First-principles data

| Crystal | Case | Method | Remark | Result |
|---|---|---|---|---|
| step Ir(acac)(CO)2* → Ir(acac)(CO)* + CO* on an Ir(111) slab carrying 3.7 preadsorbed NH per nm² | 1.61 nm² cell, acac: acetylacetonate | harmonic transition-state theory on r2SCAN+rVV10//rev-vdW-DF2 | the same calculation in rev-vdW-DF2 missed its lab check on clean surfaces' barriers; the layer has a lower arrangement that the search missed; the search may have missed a lower arrangement of the layer; may be too fast, as any rise to the separated fragments isn't counted | lg(k_fwd/s⁻¹) at 200 °C 5.2; lg(k_fwd/s⁻¹) at 300 °C 6.6; lg(k_fwd/s⁻¹) at 400 °C 7.6; log₁₀ of the reaction probability per gas-surface collision at 300 °C, without blocking by the layer 0.0 |
| decomposition of SiHCl3* to SiCl3* + H* on Ru/Si-terminated RuSi(110) in the CsCl structure type, preloaded with 12.3 O/nm² | 0.97 nm² cell | harmonic transition-state theory on optB88-vdW//rev-vdW-DF2 | the same calculation in rev-vdW-DF2 missed its lab check on clean surfaces' barriers; the surface itself rearranges; the layer rearranges into a lower form than its reference; the layer has a lower arrangement that the search missed; the barrier may be too high, as the path starts above the reactants' lowest state; counts from the reactant's rearranged layer; the top may be too high, as its layer is in a higher form than the reactant's; the search may have missed a lower arrangement of the layer; may include a further rebuilding of the surface; may be too fast, as any rise to the separated fragments isn't counted | lg(k_fwd/s⁻¹) at 200 °C -7.3; lg(k_fwd/s⁻¹) at 300 °C -3.9; lg(k_fwd/s⁻¹) at 400 °C -1.5 |
| the reaction HCOOH* → HCOO* + H* on Ru(0001) precovered with 4.9 C2H5 per nm² | 1.02 nm² cell | harmonic transition-state theory on RPBE//rev-vdW-DF2 | the layer has a lower arrangement that the search missed; the search may have missed a lower arrangement of the layer; the reactant is unbound in this method, so this means little | lg(k_fwd/s⁻¹) at 200 °C 8.7; lg(k_fwd/s⁻¹) at 300 °C 9.5; lg(k_fwd/s⁻¹) at 400 °C 10.0 |
| splitting of surface-bound AlH(CH3)2 into adsorbed Al(CH3)2 and one hydrogen adatom on the aluminum-terminated (110) face of Al3Ta precovered with 7.2 bromine atoms per square nanometer | 1.4 nm² cell | harmonic transition-state theory on rev-vdW-DF2 | this method missed its lab check on clean surfaces' barriers; the surface itself rearranges; the layer rearranges into a lower form than its reference; the layer has a lower arrangement that the search missed; the barrier may be too high, as the path starts above the reactants' lowest state; the saddle has no imaginary mode on a rigid slab; counts from the reactant's rearranged layer; the top may be too high, as its layer is in a higher form than the reactant's; may include a further rebuilding of the surface | lg(k_fwd/s⁻¹) at 200 °C 1.0; lg(k_fwd/s⁻¹) at 300 °C 2.9; lg(k_fwd/s⁻¹) at 400 °C 4.2 |